{"compound": "the first intermediate in the aqueous cleavage of the Si-P bond of SiF3-PH2 (a cluster model of phosphorus-doped silicon) by F⁻", "system": "3 further explicit waters, etchant at 1 mol/L, associative path; at this point: adduct", "method": "B3LYP-D4/C-PCM", "Si–P(leaving group) distance [Å]": 2.261}
{"compound": "first transition state in the aqueous cleavage of the Si-P bond of SiH2(OH)-PH2 (a cluster model of phosphorus-doped silicon) by water (helped by H3PO4)", "system": "3 further explicit waters, etchant at 1 mol/L, associative path; at this point: 2 H transfers", "method": "B3LYP-D4/C-PCM", "Si–P(leaving group) distance [Å]": 2.293, "magnitude of the imaginary vibrational frequency [cm⁻¹]": 1025}